Computed values

| Compound | System | Functional | Remark | Result |
|---|---|---|---|---|
| Sb substituted for one Si atom 0.6 Å below the Si-terminated hexagonal MoSi2(10-11) surface | - | r²SCAN+rVV10 on rescaled rev-vdW-DF2 geometries | the same calculation in rev-vdW-DF2 missed its lab check on pure metals | reaction energy of Sb-for-Si substitution by SbH3 gas, with 3/2 H2(g) and solid Si as by-products -1.79 eV; segregation energy relative to the equivalent site 4.5 Å below the surface (negative if this site is favored) -2.63 eV |
| Ta substituted for one Si atom in the top plane of the Si-terminated C49-TiSi2(021) surface | lattice parameters a < c < b | rev-vdW-DF2 | this method missed its lab check on pure metals; the real surface would probably be partly covered by its own adatoms; metastable, as the impurity lies lower away from the site | substitutional formation energy E_form (Ta supplied by solid tantalum, Si removed to solid silicon) 1.93 eV; segregation energy relative to the equivalent site 5.4 Å below the surface (negative if this site is favored) 0.47 eV |
| Mn on one Ti site 2.2 Å below the TiN(100) surface | - | BEEF-vdW on rescaled rev-vdW-DF2 geometries | the same calculation in rev-vdW-DF2 missed its lab check on pure metals | substitutional incorporation energy of an isolated Mn atom, with the displaced Ti placed in solid Ti -0.36 eV; segregation energy relative to the equivalent site 4.2 Å below the surface (negative if this site is favored) -0.20 eV |
| single Cu_N substitution in the top atomic plane of the N-terminated (10-11) surface of ε-TaN | Cu moves off-site on relaxation | RPBE on rescaled rev-vdW-DF2 geometries | the same calculation in rev-vdW-DF2 missed its lab check on pure metals; metastable, as the impurity lies lower away from the site | defect formation energy of substitutional Cu at N site, referenced to elemental solid Cu and gaseous NH3 minus 3/2 H2 1.96 eV; segregation energy relative to the equivalent site 4.8 Å below the surface (negative if this site is favored) -4.07 eV |
| Ta substituting for one Co atom 4.0 Å beneath the (0001) surface of ferromagnetic Co | - | r²SCAN+rVV10 on rescaled rev-vdW-DF2 geometries | the same calculation in rev-vdW-DF2 missed its lab check on pure metals | E_sub (Ta from Ta(s), Co to FM Co(s)) 0.52 eV |
| hydrogen incorporated at one Si lattice site 5.3 Å beneath the ZrSi2(021) surface (Si-terminated) | axes c < a < b, H sits at the side of the vacancy, whose formation is included | r²SCAN+rVV10 on rescaled rev-vdW-DF2 geometries | the same calculation in rev-vdW-DF2 missed its lab check on pure metals | H-for-Si substitution energy vs. ½ H2(g) and bulk Si 2.15 eV |
| substitutional Ag at the Si site 2.6 Å below the Si/Ti-terminated Ti5Si3(0001) surface | - | BEEF-vdW on rescaled rev-vdW-DF2 geometries | the same calculation in rev-vdW-DF2 missed its lab check on pure metals | substitutional formation energy E_form (Ag supplied by solid silver, Si removed to solid silicon) 2.89 eV; segregation energy relative to the equivalent site 5.1 Å below the surface (negative if this site is favored) -0.18 eV |
| W in place of one Ti atom 5.1 Å below the Si/Ti-terminated TiSi(210) surface | axes b < c < a | r²SCAN+rVV10 on rescaled rev-vdW-DF2 geometries | the same calculation in rev-vdW-DF2 missed its lab check on pure metals | substitutional formation energy E_form (W supplied by solid tungsten, Ti removed to solid titanium) 1.45 eV |